- NbVO4 (Cmmm), at 4 GPa: PBEsol d_max from V to its first coordination shell 1.954 angstrom, volumetric strain -1.674 %